Calculated properties

[DFT (r2SCAN)] CaLaF₅ in P4/mmm: mean atomic volume = 13 Å3/atom
[r2SCAN+rVV10] CaAg₃PS in F4̄3m: mean atomic volume = 20 Å3/atom